Calculated properties

a-HfO₂ carrying 6.7 OH nm⁻², 6.7 nm⁻² of which were then replaced by Cl, recoil ejection of HfCl4 from the surface, HfCl₄ (bridging ligands included) given a 11.8 eV kick normal to and out of the surface, 2 Hf-O and 4 Cl-Hf bonds to the surface, Hf lying 2.37 Å below the top atom, 1.19 nm² lateral cell, 0 K, one MD run; r²SCAN molecular dynamics (remark: a learned potential made the glass); restoring force on the HfCl₄ group at t = 305.03 fs 0.10 eV/Å